At the r²SCAN level, NbFe₄Ru₂Al₅ (space group #10) shows an E_f of -0.37 eV atom⁻¹.
According to r2SCAN+rVV10, Ga2Te3 (space group Cmcm) has an E_f of -0.25 eV atom⁻¹. Experimentally, Ga2Te3 (α, F-43m) has a formation enthalpy of -239 kJ/mol, or -0.495 eV/atom.
According to r²SCAN, MnPt₂B (space group #160) has an E_f of -0.34 eV atom⁻¹.
At the r2SCAN+rVV10 level, CrRuO₅ (space group #4) shows an E_f of -1.43 eV atom⁻¹.
At the r²SCAN level, Ca₃Ag₄Si₃ (space group #63) shows an E_f of -0.37 eV atom⁻¹.
According to r²SCAN, Cr₄B (space group #115) has an E_f of -0.16 eV atom⁻¹.
At the r²SCAN level, Sc₃GaO₄ (space group #147) shows an E_f of -3.22 eV atom⁻¹.
At the r²SCAN level, K₂HgSn (space group #63) shows an E_f of -0.33 eV atom⁻¹.